First-principles data

Calculations on a neutral missing manganese atom in orthorhombic MnYSi (space group Pnma) (24-atom simulation cell) with r²SCAN yield a DOS within ~0.4 eV of E_F of 0.559 states/eV per atom, a spin polarization ratio near the Fermi energy of -9.64 %, a M_tot per cell of 3.614 μB and a highest spin moment of any atom of 3.812 μB. With GGA-PBEsol, we obtain for trigonal Al6Co11ZnSi12 (space group P31m) a DOS within ~0.4 eV of E_F of 0.253 states/eV per atom.